Simulation summary

Within DFT-r2SCAN, hexagonal Pd₆Ge₂As (#189) is found to have a bare Drude plasma energy of 4.39 eV, a smallest eigenvalue of the unscreened plasma frequency tensor of 4.29 eV, a lowest-energy plasmon of 16.27 eV, a −ε_1/ε_2 at 633 nm of 0.08, a solar absorptance at zero transmittance of 42 % and a T_vis of a 10 nm film of 20 %.

Within DFT-r2SCAN, orthorhombic Y₅IrAu₂ (#55) is found to have a bare plasma frequency ω_pl of 2.15 eV, a r.m.s. Fermi speed of 2.32 ×10⁵ m/s, a ρ·λ of 28.9 ×10⁻¹⁶ Ω m², a lowest plasma frequency ω_p of 1.77 eV, a maximum plasma energy ħω_p of 2.72 eV and a ρ × λ (best axis) of 23.2 ×10⁻¹⁶ Ω m².

Within DFT-r2SCAN, orthorhombic Ti₆MoCo₅ (#71) is found to have an average volume per atom of 13.7 Å³ per atom.

Within r2SCAN+U, monoclinic Mg₃FeO₄ (#11) is found to have a site-averaged Fe spin moment (incl. induced contributions) of 4 μB.

Ni(NO3)2·4H2O (P-1) was studied in r2SCAN+U+rVV10, where its C44 equals 14.7 GPa, its C55 equals 17.5 GPa, its C66 equals 16.4 GPa, its C14 equals -0.3 GPa, its C15 equals -2.4 GPa and its C16 equals 2.1 GPa.

Within DFT-r2SCAN, monoclinic La₂Sc₃Pt₄ (#14) is found to have a ⟨V_Bader⟩(La) of 21.8 Å3, a ⟨V_Bader⟩(Sc) of 11.3 Å3 and a ⟨V_Bader⟩(Pt) of 30.1 Å3.

Within DFT-r2SCAN, tetragonal Hf₃NbRu₂ (#123) is found to have a volume-specific absorption cross-section σ_abs/V of a small sphere in H₂O (400–700 nm) of 13 μm²/μm³ and a volume-specific absorption cross-section σ_abs/V of a small sphere in H₂O (700–1350 nm) of 4.3 μm²/μm³.

triclinic C₂₄H₂₈B₂CaN₁₆O₂ (#2) was studied in r2SCAN+rVV10, where its average volume per atom equals 10.1 Å³ per atom.